| formula | symmetry | case | functional | avg. NN distance rNN [Å] | separation of the film's two opposite outermost atomic planes [Å] | shortest interatomic distance [Å] |
|---|---|---|---|---|---|---|
| Co6Ge6Zr(10-11) slab | P6/mmm | 3.8 Å thin film | DFT-PBE | 2.338 | 4.414 | 2.246 |
| AsGa3Sb2(11-20) slab | P3m1 | 8.5 Å thin film | DFT-PBEsol | 2.540 | 7.158 | 2.428 |